Simulation summary

ScBiSb$_{2}$Te$_{6}$, free-standing 2D crystal, +1% biaxial strain in its plane; DFT-PBEsol; energy relative to the unstrained cell: 1.350 meV/atom; mean in-plane stress, positive in tension: 0.685 N/m
TiW (space group P21/m), +1% biaxial strain in the (001) plane; PET-MAD-S 1.6 (machine-learned potential); volume: 16.3 Å³ per atom
Cd$_{2}$SSe (space group P3m1, No. 156); DFT-PBEsol (remark: without LO-TO splitting); highest zone-center phonon: 262 cm⁻¹
Co$_{5}$Pd$_{3}$Si$_{2}$Ge$_{2}$ (space group Pmm2, No. 25); DFT-PBE; computed band gap: 0.00 eV
HfSSe, free-standing 2D crystal, +1.6% uniaxial strain along a shortest lattice vector; HSE06@PBE; computed band gap: 1.56 eV
Cd$_{2}$SeTe (space group P3m1, No. 156); HSE06@PBE; computed smallest direct gap: 0.988 eV
SnSi$_{2}$O$_{6}$ (space group C222, No. 21); SevenNet-l3i5 (machine-learned potential); volume: 16.5 Å³ per atom
CoNiO$_{2}$ (space group P2/m, No. 10), -1.2% biaxial strain in the (001) plane; DFT (LDA); lattice constant a: 2.964 Å; lattice constant b: 2.732 Å; lattice constant c: 4.143 Å; density: 7.406 g/cm³; mean distance to the nearest neighbour: 2.015 Å; shortest distance from Co to its first shell of neighbours: 2.015 Å
BVO$_{4}$ (space group I$\bar{4}$, No. 82); DFT-PBEsol; volume: 15.1 Å³ per atom
cubic SrF2 (space group Fm-3m); DFT (LDA); static dielectric constant: 6.5; vs expt.: static permittivity 6.5 (fluorite, 298 K)
Ni2Cu3 (space group C2/m), -1.5% biaxial strain in the (001) plane; DFT-PBEsol (remark: doubtful: the average over energy may be far from the value at the Fermi level itself, and can even change the other way); density of states within about 0.2 eV of the Fermi level: 0.765 states/eV per atom
AlGa3N4 (space group P-43m); WC; electron effective mass: 0.20 electron masses
tetragonal PrAg₂Si₂ (space group #139); DFT-PBE; magnetic moment: 0.45 μB per atom
Sr$_{3}$ZnO$_{4}$ (space group Pm$\bar{3}$m, No. 221); DFT (LDA); formation energy: -2.53 eV per atom
Pt$_{4}$Si$_{3}$Ge (space group Pm, No. 6); DFT-r2SCAN; lattice constant a: 5.671 Å; lattice constant b: 3.623 Å; lattice constant c: 6.013 Å; density: 12.60 g/cm³; mean distance to the nearest neighbour: 2.427 Å; β of the conventional cell: 90.16 °
Ag$_{4}$NiF$_{7}$ (space group F$\bar{4}$3m, No. 216); DFT-r2SCAN; magnetic moment: 0.24 μB per atom
Pd$_{4}$GeSi$_{3}$ (space group Pm, No. 6), +2% uniaxial strain along [100]; MACE-MPA-0 (machine-learned potential); volume: 15.2 Å³ per atom
MgCd$_{2}$ZnTe$_{4}$ (space group Pm, No. 6), at 3 GPa; GLLB-SC; electron effective mass: 0.13 electron masses
SnTi3S8 (space group P-4); DFT-PBEsol; electron effective mass: 1.68 electron masses
Pb$_{6}$SeTe$_{5}$ (space group P$\bar{3}$m1, No. 164), -1% uniaxial strain along [11-20]; DFT-PBEsol; volume: 32.5 Å³ per atom
InAlBN$_{3}$ (space group P3m1, No. 156); DFT-r2SCAN; lowest optical phonon at the zone centre (negative if imaginary): 102.2 cm⁻¹; mean electronic relative permittivity: 5.655
SnGe$_{2}$SeTe$_{2}$ (space group P3m1, No. 156); DFT (LDA); formation energy: -0.20 eV per atom
InGaAlP$_{3}$ (space group P3m1, No. 156); GFN1-xTB (tight binding); volume: 23.1 Å³ per atom
Sb$_{2}$STe$_{2}$ (space group Cm, No. 8), at 6 GPa; rev-vdW-DF2; volume: 26.1 Å³ per atom